DFT results

| compound | space group | case | theory | result |
|---|---|---|---|---|
| Ba5 Ca1 | P4/mmm | neutral interstitial Ca (Ca(i)), in the calcium-rich limit, using a cell of 24 atoms | DFT-r2SCAN | defect formation energy 1.4 eV |
| MgPtPd4 | Cmmm | - | DFT-PBEsol | incompressibility 182 GPa |